| Compound | Symmetry | Theory | Formation energy from the elements [eV/atom] |
|---|---|---|---|
| CrVO3 | R-3 | PBE | -2.11 |